DFT results

crystal, space group, case, functional, remark, result
acid-hydrolytic rupture of the Si–N linkage of Si(NH2)2F-NHSiH3 (a molecular model of silicon nitride) by H3O⁺ in aqueous media, -, "1 further explicit water, etchant at 1 mol/L, associative path", ωB97M-V/SMD//B3LYP-D4, "this method missed its lab check; with so few waters the separated reactants lie too high, so the etchant seems too reactive", "ΔE_elec of the adduct intermediate Int3 vs. separated reactants -205.8 kJ/mol; ΔE_el(separated reactants → TS4, Si–N scission) -172.8 kJ/mol; ΔE_elec of the product complex vs. separated reactants -206.7 kJ/mol"
amorphous InGaZnO4 of low density (5.53 g/cm³), -, "O atom (neighbours Ga at 1.82 Å (which has 4 O), Ga at 1.89 Å (3 O), In at 2.06 Å (5 O); 3.01 Å from the defect) at an O vacancy (charge 0; the missing O was bonded to 2 In, 1 Ga and 1 Zn; nearest metals Ga at 1.4 Å, Zn at 1.6 Å, In at 2.5 Å, In at 2.9 Å and Ga at 3.1 Å)", HSE06 on r2SCAN geometries, such values missed their lab check; a learned potential made the glass, nuclear quadrupole coupling constant C_Q of ¹⁷O 5.51 MHz; η (EFG) 0.34
peroxy linkage formed by self-trapped holes (charge state +2) in an amorphous oxide of In and Ga in the atomic ratio 3:1, -, "in the few-Å vicinity of a VBM O atom, initially threefold coordinated by In (2.03, 2.05, 2.21 Å)", HISS, "a learned potential made the glass; not checked against measurements, and a related check on crystals missed; a single hole may be bound too weakly; one site in one model; a lower form of another sort isn't counted", effective electron correlation energy (U) -1.15 eV
adsorbate-free Au(111) surface, -, "ordered monolayer of the alkyne C10H18 (R-C≡CH → RCC* + ½ H2, R = octyl), surface density 5.49 molecules per nm², 2 in each cell", rev-vdW-DF2, not checked against measurements; without the herringbone reconstruction, "reaction energy per molecule relative to the uncoated surface and gas-phase molecules (negative = favorable) -0.41 eV; ΔE_rxn per unit area (vs uncoated surface + gas, negative if exothermic) -2.2 eV/nm²; work function Φ of the uncoated substrate 5.48 eV"
copper (Cu), "Fm-3m, no. 225", Ca_Cu at the unstable stacking fault along the 1/6[11-2] slip path on (111), PBEsol on r2SCAN geometries, not checked against measurements, "ΔE_seg (site adjacent to the fault plane, nearest position, negative = segregation favored) -0.200 eV"
a-SiO2 slab with 4.1 surface OH per nm², -, "reaction O-H* + MoO2Cl2 → O-MoO2Cl* + HCl at a full inhibitor layer of (diethylamino)trimethylsilane (bound by SiMe3(NEt2) + H* → SiC3H9* + C4H11N; 2.8 per nm²), less one molecule per cell,, 1.45 nm² periodic slab model", ωB97M-V//r2SCAN+rVV10, not checked against measurements; one patch of a glass that a learned potential made; the slab has a lower form, "apparent activation energy relative to the separated reactants 0.31 eV; energy barrier with respect to the adsorbed state 0.92 eV; final-state energy with products adsorbed, relative to reactants at infinite separation -0.31 eV; ΔE_rxn (separated reactants → separated products) 0.08 eV"
an O vacancy near the interface of amorphous Al2O3 on amorphous InGaZnO4, -, "2.5 Å into the amorphous InGaZnO4 from interface 2, at a site bonded to 1 Ga + 2 In + 1 Zn", HISS, one site in one model; one charge is only metastable; the glass itself may hold the carrier; a nearby site is lower; a lower state of another sort isn't counted; a lower structure may be missing; the same calculation in HSE06 missed its lab check, (+2/+1) charge transition level above the VBM of amorphous InGaZnO4 4.04 eV
gas-phase abstraction Co(tmeda)Cl2 + CH3 → Co(CH3N(CH3)CH2CHN(CH3)CH3)Cl2 + CH4, -, tmeda: tetramethylethylenediamine, transition-state theory with Eckart tunneling on r2SCAN-D4//ωB97X-D3(BJ), not checked against measurements; spin-contaminated, log10 of the bimolecular rate constant in cm³/(molecule·s) at 100 °C (high-pressure limit) -15.8; log10 of the bimolecular rate constant in cm³/(molecule·s) at 200 °C (high-pressure limit) -15.4; log10 of the bimolecular rate constant in cm³/(molecule·s) at 300 °C (high-pressure limit) -15.1; log10 of the bimolecular rate constant in cm³/(molecule·s) at 400 °C (high-pressure limit) -14.8
gaseous FeI2(CO)⁻, -, "quartet, anion of: carbonyldiiodoiron", ωB97X-D3(BJ), -, Hirshfeld charge of the iron atom 0.07 e; Hirshfeld (stockholder) charge of each I atom -0.44 e; CO ligand charge (Hirshfeld) -0.18 e; Hirshfeld spin density on Fe 3.04; Hirshfeld spin density on each iodine atom 0.08; Hirshfeld spin population on the carbonyl ligand -0.20
polar orthorhombic (Pca21) Hf0.5Zr0.5O2 with Ga on 6.25% of the cation sites and compensating vacancies on 1.56% of the O sites, -, "clamped to the polar phase's (001) plane at +3% biaxial strain, in its own lowest orientation, one quasi-random Hf15Zr15Ga2O63 cell", HSE06 on r2SCAN+rVV10 geometries, not checked against measurements, energy relative to the monoclinic film 92.7 meV per formula unit
non-crystalline In–Ga–Zn oxide with [In]:[Ga]:[Zn] = 3:2:1, -, "In atom (bonded to 6 O; 3.77 Å from the defect) at an O vacancy (charge 0; the missing O was bonded to 2 In and 2 Ga; nearest metals In at 1.9 Å, Ga at 2.2 Å, In at 2.3 Å, Ga at 2.4 Å and In at 2.9 Å)", HSE06 on r2SCAN geometries, "such values missed their lab check, which had only other elements; a learned potential made the glass", ¹¹⁵In C_Q 263 MHz
aqueous [Pd(C2H3N3)(OH)(H2O)2]⁺, -, "square planar, singlet, ligand bound by 1 ring N, protonated at ring N; ligand, in any protonation state: 1,2,4-triazole", ωB97M-V/SMD//B3LYP-D4 with no outer waters, -, HOMO energy -9.923 eV; LUMO energy (may be a diffuse state) 0.158 eV; continuum solvation free energy ΔG_solv -299.3 kJ/mol; electric dipole moment with respect to the center of mass 8.24 D
cobalt adatom on rhodium (111), -, -, PBEsol, -, shortest distance to an Rh atom at the most stable adsorption site 2.33 Å; elevation above the unadsorbed surface's outermost atom at the energetically lowest site 1.70 Å; Bader charge at the lowest-energy site 0.31 e; absolute Hirshfeld spin moment of the adatom at its most stable site 2.17 Bohr magnetons; energy cost of moving from the fcc to the hcp hollow -0.084 eV
V_O + 2 F near the a-SiO2/a-InGaZnO4 interface, -, "a-InGaZnO4 side of interface 1, d = 1.3 Å", HISS, one site in one model; shallow levels aren't counted, most stable charge state over the full E_F range of the a-InGaZnO4 bandgap 0.00 e
amorphous In-Zn oxide (In:Zn = 1:3), -, "Zn atom (bonded to 3 O; to 4 O without the defect; 2.25 Å from the defect) at interstitial H (charge -1; as a hydroxyl; nearest metals Zn at 2.2 Å, Zn at 2.3 Å, Zn at 2.4 Å, Zn at 2.6 Å and In at 2.8 Å)", r2SCAN, "not checked against measurements; a learned potential made the glass; it may ionize in a larger cell; metals trap two of the electrons, and in HSE06 such forms are almost never as stable as charge +1; without the cell's charged background, about 0.2 eV higher per unit of positive charge; with the core hole its sign may differ", "Zn 1s binding energy shift without final-state effects, relative to the Zn average in the defect-free film 0.83 eV; defect-induced initial-state shift in the Zn 1s binding energy of the same atom 0.58 eV"
O vacancy close to the o-Hf0.5Zr0.5O2(100)/a-SiO2 heterointerface, -, "depth 5.9 Å into o-Hf0.5Zr0.5O2 measured from interface 1, 1 Hf + 2 Zr coordination", HSE06, one site in one model; this method missed its lab check, "vertical level above valence band of orthorhombic Hf0.5Zr0.5O2 (charge -1 to -2) 5.87 eV; reorganization energy in the final charge state, q = -1 → -2 0.73 eV; vertical level above valence band of orthorhombic Hf0.5Zr0.5O2 (charge -2 to -1) 4.31 eV; reorganization energy in the final charge state, q = -2 → -1 0.83 eV; ΔQ = (Σ m_i ΔR_i²)^½ between charge states -1 and -2 2.7 amu^½ Å"